First-principles data

formula  space group  case  functional  result
MgTi2Pd3  No. 123  -  GGA-PBEsol  average DOS within approximately ±0.2 eV of the Fermi level 1.009 states/eV per atom; GH 54.90 GPa; E_Hill 145.9 GPa; C11 200.4 GPa; C12 91.69 GPa; C13 122.3 GPa
Ti4AgAl5  P4/mmm  on the lattice of Ni4AgAl5  r2SCAN+rVV10  average DOS within approximately ±0.2 eV of the Fermi level 0.527 states/eV per atom